Computed values

1. PbSi3CGe3 (space group Amm2, no. 38): PBEsol average volume per atom 18.8 Å³ per atom
2. Pd3S2 (space group R32, no. 155): PBEsol average volume per atom 16.6 Å³ per atom
3. Ga6AlN7 (space group I-4m2): GFN1-xTB (tight binding) average volume per atom 12.8 Å³ per atom
4. PtRh2Ru (space group I-4m2, no. 119), +1.5% uniaxial strain along [001]: WC average volume per atom 14.0 Å³ per atom